formula & space group & theory & result \\
\hline
FeHf$_2$Si & Pmmn, orthorhombic & r2SCAN & density 10.80 g cm⁻³; average nearest-neighbor distance 2.568 Å; unit-cell parameter a 3.562 Å; unit-cell parameter b 3.824 Å; unit-cell parameter c 9.956 Å; min. NN distance for Fe 2.437 Å \\
Al$_5$RuTi$_4$ & P4/mmm, tetragonal & r2SCAN & density 4.535 g cm⁻³; average nearest-neighbor distance 2.736 Å; unit-cell parameter a 2.895 Å; unit-cell parameter c 18.67 Å; mean Ru-site bond distance (CN = 12) 2.642 Å \\